GGA-PBEsol run on In5PdY2Dy (#38) finished: average distance from Dy to its 11 nearest neighbors = 3.301 Å